Computed values

| crystal | space group | case | method | remark | result |
|---|---|---|---|---|---|
| AlN | - | substitutional silicon impurity at the aluminum site, charge 0, spin 1/2, about Cs symmetry, nucleus: Al with 4 N at 1.88 to 1.95 Å, 2.85 Å from the atom with the most spin, mean of 2 alike | r2SCAN on HSE06 geometries | this charge is never the stable one; the isotropic part lacks core polarization | ²⁷Al isotropic hyperfine coupling constant 9.71 MHz; b(²⁷Al) = (A∥ − A_iso)/2 7.76 MHz |
| free-standing wurtzite (P6_3mc) GaN(0001) slab with 2 cation layers | - | bare, faces named by its polarization as cut | r2SCAN+rVV10 | not checked against measurements; the film left that phase as it relaxed, and what it became depends on the search | ⟨q_Bader⟩ of cations in cation layer 1 (numbered from the surface that P points to) 1.64 e; ⟨q_Bader⟩ of cations in cation layer 2 (numbered from the surface that P points to) 1.64 e |
| a-In-Zn-O (cation ratio In:Zn = 1:5) | - | Zn atom (bonded to 4 O at 1.94 to 2.08 Å), quenched sample no. 1, free of defects | r2SCAN with semicore states | such values missed their lab check; a learned potential made the glass | zinc-67 quadrupolar coupling C_Q -19.6 MHz |
| B_S defect in a free-standing 2H-WS₂ monolayer | - | - | HSE06 | such sites, shapes and spins missed their lab check | overall spin moment when the charge is -1 0.0 μB; nearest-neighbor B–W distance in charge state -1 2.11 angstrom; Bader charge on B (q = -1) -0.38 e |
| the reaction TaCl5(g) + 9/2 Si2H6(g) → TaSi2(s) + 5/2 SiCl2(g) + 9/2 H2(g) + 9/2 SiH4(g) | - | - | ωB97M-V with measured sublimation enthalpies and rev-vdW-DF2's formation energy of the solid | this method missed its lab check | 298 K reaction enthalpy 0.29 eV |
| Mo(110), with half a layer of O in threefold hollows (2×1) | - | C atom (in CH3; bonded to 3 H, and to 3 Mo of the surface) of reacted GaMe3 (split into C2H6Ga (on O) and CH3 (on Mo)), coverage 0.89 per nm² | RPBE ΔSCF on r2SCAN+rVV10 geometries | not checked against measurements; other products may be lower | ΔBE(C 1s) vs. C bonded to 3 H and Ga in GaMe3(g) (adsorbate-free surface work function added) -0.81 eV |
| the gas-phase dissociation RuH2(CO)2⁻ → RuH(CO)2⁻ + H | - | - | ωB97M-V//ωB97X-D3(BJ) | not checked against measurements | energy of dissociation at 0 K 2.78 eV |
| a-InGaZnO₄ (cooled at 270 K/ps) with interstitial H | - | charge -1, H coordinated by 2 Zn (1.64 Å, 1.79 Å), nearest-neighbour O of H at 2.58 Å | r²SCAN | a learned potential made the glass; this method's wavenumbers just missed their lab check | highest harmonic wavenumber of H 1534 cm^-1; H Bader charge -0.44 e |
| Cl-covered Si(001)-2×1 | - | band of the symmetric Ge-H stretch of GeH3 bonded to Ge (one mode per cell) at the reacting site after the step GeH4(g) + Cl* → GeH3* + HCl(g) (at a surface Ge atom next to Si), 2.4 nm² cell | rev-vdW-DF2 | the product may have lower forms | average length of the bonds undergoing the stretching vibration 1.534 angstrom |
| CH₂CH adsorbed on the mixed aluminum/nickel-terminated (110) face of NiAl already covered with 6.4 Al(CH₃) species per square nanometer | - | 0.94 nm² surface supercell | r2SCAN+rVV10//rev-vdW-DF2 | the same calculation in rev-vdW-DF2 missed its lab check on clean surfaces; the layer rearranges into a higher form than its reference, and a lower one may exist | E_f (vs. CH₄(g), H₂(g)) 3.11 eV; change in adsorbate binding energy from the clean surface (positive = weakened, negative = strengthened) 0.64 eV |
| free-standing (111) slab of monoclinic (P21/c) ZrO₂ with 5 cation layers | - | surface loading of 3 H₂O for every 49 Å² of each face | r2SCAN+rVV10 | not checked against measurements | ΔE vs. bulk m-phase (P21/c) and free H₂O at 0 K 34.6 meV per cation |
| a 5-layer stack of MoS2 in AbA BcB CaC AcA BaB stacking | - | sites lettered from the bottom, anions in capitals | r2SCAN+rVV10 | not checked against measurements | average electrostatic potential at the atoms of layer 2 relative to those of layer 1 (layers numbered from the bottom) -47.1 mV; upward e⁻ transfer (layer 1 → layer 2) 1.69 ×10¹² cm⁻²; average electrostatic potential at the atoms of layer 3 relative to those of layer 2 (layers numbered from the bottom) -56.5 mV; upward e⁻ transfer (layer 2 → layer 3) 1.78 ×10¹² cm⁻²; average electrostatic potential at the atoms of layer 4 relative to those of layer 3 (layers numbered from the bottom) -0.3 mV; upward e⁻ transfer (layer 3 → layer 4) 0.00 ×10¹² cm⁻² |
| HfO₂ with the antipolar Pbca structure | - | epitaxially strained to the (101) plane of the polar phase at +2% biaxial strain, in its own lowest-energy orientation | HSE06 on r2SCAN+rVV10 geometries | not checked against measurements | highest occupied level relative to that of the polar Pca2_1 film, aligned at the anions -0.12 eV; E_CBM − E_CBM(polar Pca21 film), aligned at the anions -0.26 eV |
| Co_4 cluster on a 1T-HfS₂ monolayer | - | lowest-energy geometry found, no chemical reaction with the support | r2SCAN+rVV10 | this method missed its lab check; the flat form isn't level; the reference is hcp Co, though this method puts fcc lower | formation energy per metal atom (reference: bulk metal) 1.42 eV |
| Ru at the (221)[11̄0] Σ9 STGB of fcc Cu | - | solute coverage 1.3 atoms/nm² | r²SCAN | this method missed its lab check; the solute's site lies off the boundary plane | segregation energy at the most favorable segregation site, referenced to the lowest-energy bulk Cu site (negative means segregation is favorable) 0.02 eV |
| HfZrO₄ | No. 7 | fluorine-hydrogen pair (F_O–Hᵢ), polar orthorhombic phase, Hf and Zr in alternate (001) planes, charge +1, spin 1/2, on the O site with 1 Hf and 2 Zr at a mean 2.11 Å, about C1 symmetry, nucleus: Hf with 7 O at 2.05 to 2.24 Å, 3.4 Å from the atom with the most spin | DD-PBE0 on HSE06 geometries | hardly checked against measurements for such a metal; this charge is never the stable one; the isotropic part lacks core polarization | isotropic component of the ¹⁷⁷Hf hyperfine tensor 26.7 MHz; ¹⁷⁷Hf dipolar HFC A_dip (A∥ = A_iso + 2A_dip) -0.85 MHz |
| pseudomorphic V overlayer on Pt(111) | - | 3 ML film | r2SCAN+rVV10 | the slab's magnetism may be an artefact | work function 4.15 eV; shortest distance between the first layer and substrate Pt atoms 2.61 angstrom; Bader atomic charge averaged over the first layer 0.49 e; absolute Hirshfeld spin moment per atom of the top layer 1.59 μB; d-band center of the top layer relative to the Fermi level 0.71 eV |
| gas-phase dissociative ionization e⁻ + SiCl2(SMe) → SiCl2⁺ + SMe + 2 e⁻ | - | - | CCSD(T)//ωB97X-D3(BJ) | not checked against measurements | thermochemical reaction threshold ΔE(0 K) 11.51 eV |
| wurtzite GaN with Lu on 16.7% of the cation sites | - | stress-free, one quasi-random Ga40Lu8N48 cell, uniform polarization reversal through the layered hexagonal structure | r²SCAN | not checked against measurements | ferroelectric switching barrier 360.3 meV per formula unit; relative energy of the reversed state (initial state = 0, dopants not redistributed) 1.5 meV per formula unit; half of the polarisation reversal 2P_s along the c-axis 122.7 μC/cm² |
| a-Al₂O₃/a-InGaZn₄O₇ interface with a nearby oxygen vacancy | - | 5.2 Å into the amorphous Al2O3 from interface 1, total charge +2, reaction: H in the O vacancy + H on a nearby anion → the vacancy + H2 | r²SCAN | one path at one site in one model; an end point may not be fully relaxed; may include a change elsewhere in the stack; the reactants have a lower arrangement; the products have a lower arrangement; not checked against measurements | ΔE = E_final − E_initial -0.25 eV |
| ZnS | No. 186 | shear displacement of 1/3[1̄1̄23] across the (112̄2) slip plane, d = 1.22 Å between the atomic planes on either side of the cut | r²SCAN | - | modulus of the Burgers vector for this slip 7.315 angstrom |
| (111) face of TiN with a full O adlayer, one-third H-capped, occupying the positions of the missing next N layer | - | surface Ti atom (bonded to 3 O, and to O of the adsorbate; 0.6 Å above the adsorbate-free surface's top heavy atom) beside reacted O3 (split into O (on Ti) and O2 (on Ti)), adsorbate coverage of 1.08 per nm² | PBEsol ΔSCF on r2SCAN+rVV10 geometries | its lab check passed, but had no case like this; an idealized termination; its calibration, in a metal, may not carry over; other products may be lower | EB(Ti 2p3/2) (EF = 0, calibrated to one experimental line) 455.97 eV |
| MeCHO adsorbed on α-cristobalite SiO2(101) with 4.9 single silanols per nm² | - | adsorbed as the whole molecule, 0.61 per square nanometre | r2SCAN+rVV10 | at best metastable, as a reacted form is lower in r2SCAN+rVV10 | net Bader charge of the adsorbate 0.04 e; vacuum level shift ΔE_vac due to adsorption -0.43 eV |
| Ba-doped polar orthorhombic HfO₂ (Pca2₁) with Ba on 3.12% of cation sites and charge-compensating vacancies on 1.56% of O sites | - | (111) layer under equibiaxial strain of -3%, one Hf₃₁BaO₆₃ special quasi-random cell, domain-wall-free polarization reversal through the tetragonal phase | r2SCAN+rVV10 | the tetragonal structure is no minimum here, so the path may pass by others | mean anion travel with respect to the cation sublattice 0.591 angstrom; path-averaged Z* per anion -1.94 e |